First-principles data

Compound & Space group & Case & Method & Remark & Result \\
\hline
SnPtS₃Te & #8 & As_Te center (site 1 of 2), 1 in 4 & DFT-LDA & - & density of electronic states g(E) within roughly 0.4 eV on either side of the Fermi level 0.233 states/eV per atom \\
Mg₁₅Co & #187 & Li_Mg center (site 5 of 5), 1 in 45 & r2SCAN meta-GGA & doubtful: the cells may be in different spin or electronic states, so their differences needn't come from the stated change & ΔV/V (per-atom volumes) 0.363 % \\